BEEF-vdW gives Cs2CrF2I4 [I4/mmm] an average volume per atom of 41.0 A^3/atom.

HSE gives LiNbO3-type zinc metatitanate [R3c] (+1.5% shear strain between [0001] and [1-100]) a mean nearest-neighbour distance of 1.885 Å, a shortest Ti nearest-neighbour distance of 1.847 Å and a distance from titanium to the furthest atom in its first coordination sphere of 1.856 Å.

HSE gives Sr2SnH8 [C2/m] (-1% biaxial strain in the (001) plane) a computed band-gap energy of 3.25 eV.

SevenNet-l3i5 (machine-learned potential) predicts that trigonal Fe3PtNi2 [P3m1] has an average volume per atom of 11.5 A^3/atom.

r²SCAN gives Si2CN4 [Aea2] (remark: doubtful) a hole eff. mass (directional harmonic avg.) of 2.023 mₑ.

HSE predicts that triclinic V2MoS6 [P-1] has a density of states within about 0.4 eV of the Fermi energy of 0.133 states/eV per atom, an electron spin polarization in an energy window around EF of 21.61 % and a maximum atom-resolved spin moment of 1.329 μ_B.

GGA-PBEsol gives tetragonal potassium hexabromoplatinate(IV) [P4/mnc] a relative permittivity εr (electronic contribution, averaged over directions) of 4.652 and a long-wavelength refractive index n∞ averaged over polarisation directions of 2.157.

GGA-PBEsol predicts that FeTi2Si2 [C2/m] (-2% biaxial strain in the (001) plane) has a density of states within about 0.2 eV of the Fermi energy of 0.528 states/eV per atom, an energy relative to the unstrained structure of 14.15 meV/atom and a mean in-plane stress (negative in compression) of -7.929 GPa.

PBEsol+SOC gives Sc3Ag3VTe8 [R-3m] a density of states within about 0.4 eV of the Fermi energy of 0.409 states/eV per atom, a maximum atom-resolved spin moment of 1.756 μ_B and a largest absolute orbital contribution to an atom's magnetic moment of 0.037 μ_B.

GGA-PBEsol predicts that rhombohedral Co2Ag3 [R-3m] has a density of states within about 0.2 eV of the Fermi energy of 1.034 states/eV per atom, an electron spin polarization in an energy window around EF of -71.92 % and a maximum atom-resolved spin moment of 1.730 μ_B.

GGA-PBEsol gives tetragonal ZrNiGe4 [P4/mmm] (+2% biaxial strain in the (001) plane) an average volume per atom of 17.7 A^3/atom.

HSE12s gives trigonal AuIn2SnBi [P3m1] (+3% biaxial strain in the (0001) plane, other dimensions held) a computed band-gap energy of 0.00 eV.